As incorporated on the Se sublattice in Ca3PbSe4 [P2/c] was studied in r2SCAN, against HSE06's band edges, where its dopant acceptor level above the VBM equals 0.79 eV. Within r2SCAN, against HSE06's band edges, Ga incorporated on the Ge sublattice in pyrite-type GeO2 is found to have a dopant acceptor level above the VBM of 0.92 eV and a depth ΔE of the deepest defect level from the closer of E_c and E_v of 0.92 eV. Within r2SCAN+rVV10, against HSE06's band edges, Sb incorporated on the Te sublattice in KMg2HTe2 [P4/mmm] is found to have a dopant acceptor level above the VBM of 1.13 eV and a depth ΔE of the deepest defect level from the closer of E_c and E_v of 1.13 eV. C on N's site in CuSi2N3 [Cmc21] was studied in r2SCAN+rVV10, against HSE06's band edges, where its dopant acceptor level above the VBM equals 1.66 eV and its depth ΔE of the deepest defect level from the closer of E_c and E_v equals 1.66 eV.